DFT results

IrCl(CO) adsorbed on IrAl(110) exposing both Al and Ir atoms | rev-vdW-DF2 | d(Ir_ads–Al_surf), shortest: 2.41 angstrom | shortest Ir-Ir bond length at the adsorbate/surface interface: 2.81 angstrom | d(Cl_ads–Ir_surf), shortest: 2.50 angstrom | Ir-C bond length of the adsorbed species: 1.85 angstrom | C-O bond length of the adsorbed species: 1.16 angstrom | Ir-Cl bond length of the adsorbed species: 2.36 angstrom